| compound | symmetry | case | measured | method | remark | result |
|---|---|---|---|---|---|---|
| low-temperature 2H-BaMnO3 | - | - | - | GGA-PBEsol | doubtful: the gap is so narrow that the bands may be crossed or inverted | calculated band gap 0.11 eV |
| AgZr2 | I4/mmm, no. 139 | - | - | MACE-MPA-0 (machine-learned potential) | - | formation energy -0.11 eV per atom |
| GeSi6C | Pm, no. 6 | - | - | GGA-PBEsol | - | shortest distance from C to its first shell of neighbours 1.978 Å; longest distance from C to its first shell of neighbours 2.120 Å |
| Mg2ZnO3 | P-3m1, no. 164 | +1% biaxial strain in the (0001) plane | - | BLYP | - | volume 12.1 Å³ per atom |
| L12 FePd3 | Pm-3m, no. 221 | - | - | GGA-PBE | - | volume 14.7 Å³ per atom |
| B2NP | Pmm2, no. 25 | - | - | GGA-PBE | doubtful | hole mass (harmonic mean over directions) 0.470 m_e |
| Ruddlesden-Popper Sr2SnO4 | I4/mmm | +1.2% biaxial strain in the (100) plane | - | rigid-ion Morse (force field) | - | lowest optical phonon at the zone centre (negative if imaginary) 85.25 cm⁻¹ |
| WS2 | P63/mmc, no. 194 | +1.5% uniaxial strain along [1-100] | unstrained WS2 (P63/mmc): band gap 1.35 eV (indirect) | GLLB-SC | - | calculated band gap 1.35 eV |